{"compound": "Ca3Mg3In2", "space_group": "P-62m, no. 189", "system": "(10-10) surface plane, slab thickness = 13.9 Å", "method": "TM", "remark": "doubtful: it includes the strain energy of another functional's geometry", "E_surf [J/m2]": 0.96}